Computed values

A Cl atom (in a molecule with no bond to the surface; bonded to 3 F) of intact adsorbed ClF3 on OH- and H-passivated Si(100)-2×1 (one of each per dimer, OH lining one side of the row and H the other) (at a coverage of 0.85/nm²) was studied in r2SCAN+rVV10 (remark: the surface is metastable, as it has a lower form; at best metastable, as a reacted form is lower), where its shortest bond length Cl-F equals 1.66 Å, its longest bond length Cl-F equals 1.83 Å and its height above the adsorbate-free surface's top heavy atom equals 1.8 Å.